As measured, Cl2Cs2I2Pb (I4/mmm) has an optical gap of 3.01 eV (diffuse reflectance). Cl2Cs2I2Pb (I4/mmm) was studied in HSE06 hybrid DFT, where its calculated smallest direct band-gap energy E_g,dir equals 3.10 eV.

Within HSE06 hybrid DFT, Ge2S2Sb2Se3 (Cm) is found to have a calculated smallest direct band-gap energy E_g,dir of 0.35 eV and a calculated band gap with SOC of 0.28 eV.

BaBeF5Rb (P3m1) was studied in r2SCAN meta-GGA, where its calculated smallest direct band-gap energy E_g,dir equals 7.35 eV.

Within HSE06 hybrid DFT, CsBr4Cl (Cmcm) is found to have a calculated smallest direct band-gap energy E_g,dir of 3.41 eV.

Within HSE06 hybrid DFT, LuCuCd2Se4 (Pnma) is found to have a calculated smallest direct band-gap energy E_g,dir of 1.68 eV.

Cd7I2Te6 (P-4m2) was studied in HSE06 hybrid DFT, where its calculated smallest direct band-gap energy E_g,dir equals 1.80 eV.

CuPSe (Cmc21) was studied in HSE06 hybrid DFT, where its calculated smallest direct band-gap energy E_g,dir equals 1.58 eV.

Li2PdH4 (Cmce) was studied in r2SCAN meta-GGA, where its calculated smallest direct band-gap energy E_g,dir equals 1.52 eV.

Within HSE06 hybrid DFT, CsK2Au3Bi2 (R-3m) is found to have a calculated smallest direct band-gap energy E_g,dir of 1.39 eV.

Ba2NiO6Ti (R-3m) was studied in HSE06 hybrid DFT, where its calculated smallest direct band-gap energy E_g,dir equals 3.26 eV.

AsBrO (Pbcm) was studied in HSE06 hybrid DFT, where its calculated smallest direct band-gap energy E_g,dir equals 3.36 eV.

Rb2CoH5 (Cmcm) was studied in HSE06 hybrid DFT, where its calculated smallest direct band-gap energy E_g,dir equals 3.46 eV.